Simulation summary

According to PBEsol on HSE06 geometries, Al on Hf's site next to Y on Hf's site in monoclinic HfO2 in P21/c (charge -1, spin 1/2, about C1 symmetry, nucleus: O with 3 Hf at 2.04 to 2.13 Å, 4.9 Å from the atom with the most spin) (remark: this charge is never the stable one; the sign means little, as η is near 1) has a ¹⁷O nuclear quadrupole coupling e²Qq/h of -0.41 MHz.